First-principles data

With transition-state theory on ωB97M-V//r2SCAN+rVV10, we obtain for the reaction O-H* + InMe3 → O-InMe2* + CH4 (first ligand exchange) on α-quartz SiO₂(101̄0) with 7.6 vicinal silanol groups per nm² (cell cross-section 1.31 nm² parallel to the surface) (remark: r2SCAN+rVV10 missed its lab check on barriers) a log10 k_ads→TS (k in s⁻¹) at 300 °C of 8.0 and a log10 k_ads→TS (k in s⁻¹) at 400 °C of 8.6.